Simulation summary

Crystal  Space group  System  Functional  Result
Zn4PdO5  P2/m  -  DD-r2SCANH with spin-orbit coupling  theoretical E_gap 2.0 eV
CuGe2BP4  I-42m  -  HSE06+D3  net magnetization 0.0 Bohr magnetons per atom
Nb4CN3  P3m1  (10-11) surface  PBEsol  specific surface energy 2.2 J m-2
LiBiO₂  No. 45  -  r²SCAN  compression modulus 30 GPa
LiPd₄O₅  No. 10  -  isotropic Eliashberg theory in PBEsol  superconducting Tc within the isotropic approximation to Eliashberg theory 0.0 K
Ti₃GaC₂ MAX phase  -  -  r2SCAN with the coupling to phonons  γ (r2SCAN, with SOC correction if any) 4.82 mJ/(mol K²)
Mg2Pb  P42/mnm  -  HSE06  theoretical E_gap 0.0 eV
CaPb₄Se₅  No. 87  temperature: 600, bands: hse06, carriers: electrons, doping: 19  derived from AMSET without the carriers' screening of phonons (r2SCAN's bands fitted to HSE06's, with spin-orbit coupling), and from the phonons' Boltzmann equation (r2SCAN+rVV10)  ZT_max (n-type, T = 600 K, κph scaled from 300 K) 0.72